Calculations on TiIrBe [P-62m] with DFT-PBE yield a formation energy of -0.78 eV/atom. With PBEsol, for the best-conducting or the mean polarisation, we obtain for Li2PdSn2 [P-3m1] (wavelength: 633, thickness: 10) (remark: above a zero of ε1 at 2.48 eV that is too damped to count) an energy of the lowest plasmon for the best-conducting or the mean polarisation of 13.10 eV. Calculations on Ni4B3 [C2/c] with DFT-r2SCAN yield a spin polarisation of the current, negative for the minority spin of 0.0 %, a lowest plasma frequency of any direction of 2.70 eV, a highest plasma frequency of any direction of 3.26 eV, a resistivity times mean free path of 16.5 10⁻¹⁶ Ω m², a resistivity times mean free path, along the best axis of 14.8 10⁻¹⁶ Ω m² and a resistivity times mean free path, along the worst axis of 19.4 10⁻¹⁶ Ω m². With r2SCAN+rVV10, we obtain for ScIn2P3S12 [I-4] (remark: without LO-TO splitting) a highest zone-center phonon of 564 cm-1. With Boltzmann equation in r2SCAN, we obtain for FePS [P21/c] (temperature: 300) a mean lattice thermal conductivity in r2SCAN at 300 K of 53.5 W/(m K), a lattice thermal conductivity in its worst direction at 300 K by the Boltzmann equation in r2SCAN of 47.19 W/(m K), a ratio of the best direction's lattice thermal conductivity to the worst's at 300 K by the Boltzmann equation in r2SCAN of 1.20, a mean width of the phonons, as a share of their frequency, at 300 K by the Boltzmann equation in r2SCAN of 0.1 % and a share of the lattice thermal conductivity that is tunnelling between modes at 300 K by the Boltzmann equation in r2SCAN of 0.0 %. With DFT-r2SCAN, we obtain for LiSrPd [P-6m2] a calculated band gap of 0.00 eV. Calculations on CuHgSeI [Pna21] with r2SCAN+rVV10, averaged at 300 K yield a mean hole mass of 1.20 mₑ. Calculations on Ba3AsBr3 [Pm-3m] with r2SCAN+rVV10 yield a largest Brillouin figure n⁷p²/ρv of 1408 10⁻⁹ m² s/kg, a change of the mean refractive index with pressure of 32.51 10⁻³ per GPa, a largest stress-optic coefficient of 51.96 per TPa and a largest acousto-optic figure of merit for longitudinal sound of 56.66 10⁻¹⁵ s³/kg.